Simulation summary

Crystal  Method  Result
mercuric iodide (001)/tetragonal hafnium oxide (001)  r²SCAN+rVV10 with HSE06 band edges  valence band offset ΔE_v (positive if lower in HfO2) 2.60 eV; conduction band offset ΔE_c (positive if lower in HfO2) -1.93 eV
film of strontium(0001) on LuNiSb(110)  r²SCAN+rVV10  shortest nearest-neighbour distance across the interface 2.87 angstrom; interface dipole Δ -1.06 eV